Calculated properties

non-crystalline In-Ga oxide of metal composition In:Ga = 1:5, In atom (bonded to 6 O; 3.65 Å from the defect) at interstitial H (charge -1; as a hydroxyl; nearest metals Ga at 2.3 Å, Ga at 2.8 Å, Ga at 2.8 Å, Ga at 2.8 Å and Ga at 3.2 Å) by r²SCAN (remark: not checked against measurements; a learned potential made the glass; the structure isn't a minimum in HSE06; metals trap two of the electrons, and in HSE06 such forms are almost never as stable as charge +1; without the cell's charged background, about 0.2 eV higher per unit of positive charge; with the core hole its sign may differ) → initial-state In 1s binding-energy shift (relative to its element's mean in the defect-free film) -0.01 eV, initial-state In 1s binding-energy shift (relative to the same atom without the defect) 0.09 eV
zircon-type ZrSiO4, point defect Pd_Zr by r²SCAN (remark: the spin is unsure) → unpaired electrons (charge 0) 0.0, unpaired electrons (charge -1) 1, unpaired electrons (charge -2) 2, unpaired electrons (charge -3) 1, local moment on the Pd atom (charge -1, in its PAW sphere) 0.64 μB, local moment on the Pd atom (charge -2, in its PAW sphere) 1.49 μB